Simulation summary

Calculations on a 2D slab of CdI2-type PtO2 (2 layers) with PET-OMat-S+D3(BJ) (machine-learned potential) yield a cleavage energy Ecl of 0.48 J/m^2. Calculations on a 2D slab of rhombohedral Bi1 Sb1 Se2 Te1 in R3m (2 layers) with PBE+D3(BJ) yield a cleavage energy Ecl of 0.42 J/m^2. With PET-OMat-S+D3(BJ) (machine-learned potential), we obtain for a 2D slab of hexagonal Al2 Bi2 Cl8 Cu2 S3 in P6_3/m (2 layers) a cleavage energy Ecl of 0.24 J/m^2. Calculations on a 2D slab of monoclinic InSe (2 layers) with PBE+D3(BJ) yield a cleavage energy Ecl of 0.51 J/m^2. Calculations on a 2D slab of trigonal Hf1 Te2 in P-3m1 (1 layer) with PBE+D3(BJ) yield a cleavage energy Ecl of 0.52 J/m^2. With PET-OMat-S+D3(BJ) (machine-learned potential), we obtain for a sheet of MoSSe in Cm (4 layers) a cleavage energy Ecl of 0.56 J/m^2. With r²SCAN+D4, we obtain for a 2D slab of rhombohedral O1 Tl2 in R-3m (4 layers) a cleavage energy Ecl of 0.28 J/m^2. With PBE+D3(BJ), we obtain for a 2D slab of monoclinic Pt2 S1 Se3 in P2/m (1 layer) a cleavage energy Ecl of 0.65 J/m^2. Calculations on a 2D slab of monoclinic As2 Br2 Nb1 V1 in Cm (1 layer) with PBE+D3(BJ) yield a cleavage energy Ecl of 0.57 J/m^2. With PET-OMat-S+D3(BJ) (machine-learned potential), we obtain for a sheet of 3R-WS2 in R3m (4 layers) a cleavage energy Ecl of 0.54 J/m^2. With PBE+D3(BJ), we obtain for a 2D slab of rhombohedral Cd1 Cl2 in R-3m (2 layers) a cleavage energy Ecl of 0.20 J/m^2. With rVV10, we obtain for a 2D slab of 3R-MoTe2 (2 layers) a cleavage energy Ecl of 0.46 J/m^2. With PBE+D3(BJ), we obtain for a 2D slab of rhombohedral Sb2Se3 (2 layers) a cleavage energy Ecl of 0.42 J/m^2. Calculations on a 2D slab of beta-ZrNI (2 layers) with PET-OMat-S+D3(BJ) (machine-learned potential) yield a cleavage energy Ecl of 0.38 J/m^2. Calculations on a 2D slab of 3R-MoSe2 in R3m (3 layers) with DFT (LDA) yield a cleavage energy Ecl of 0.32 J/m^2. With PBE+D3(BJ), we obtain for a 2D slab of 3R-GaSe (2 layers) a cleavage energy Ecl of 0.31 J/m^2. Calculations on a 2D slab of Janus PtSSe (4 layers) with PBE+D3(BJ) yield a cleavage energy Ecl of 0.75 J/m^2. Calculations on a 2D slab of rhombohedral Bi1 Sb1 Te3 in R3m (3 layers) with MACE-MPA-0+D3(BJ) (machine-learned potential) yield a cleavage energy Ecl of 0.50 J/m^2. With PBE+D3(BJ), we obtain for a 2D slab of monoclinic S2 Se2 Sn1 Zr1 in P2/m (3 layers) a cleavage energy Ecl of 0.40 J/m^2. With PET-OMat-S+D3(BJ) (machine-learned potential), we obtain for a 2D slab of monoclinic S1 Se1 Sn1 in P2_1/m (2 layers) a cleavage energy Ecl of 0.35 J/m^2. With PBE+D3(BJ), we obtain for a sheet of GaS in R-3m (3 layers) a cleavage energy Ecl of 0.29 J/m^2. Calculations on a 2D slab of monoclinic Ge2 S1 Se1 in P2_1/m (2 layers) with rev-vdW-DF2 (remark: doubtful) yield a cleavage energy Ecl of 0.46 J/m^2. With r²SCAN+D3(BJ), we obtain for a 2D slab of 1T-TaS2 (2 layers) a cleavage energy Ecl of 0.48 J/m^2. Calculations on a 2D slab of rhombohedral graphite (C) in R-3m (2 layers) with r²SCAN+rVV10 yield a cleavage energy Ecl of 0.43 J/m^2.